DFT results

CHCHCHCCCO(ads) → CHCHCHCC(ads) + CO(ads) on Ru(10-11) by harmonic transition-state theory on r²SCAN+rVV10//rev-vdW-DF2 (remark: the same calculation in rev-vdW-DF2 missed its lab check on barriers) → log10 of the forward rate constant in s⁻¹ (200 °C) 8.7, log10 of the forward rate constant in s⁻¹ (300 °C) 9.4, log10 of the forward rate constant in s⁻¹ (400 °C) 10.0, log10 of the backward rate constant in s⁻¹ (300 °C, per site at unit coverages) 0.5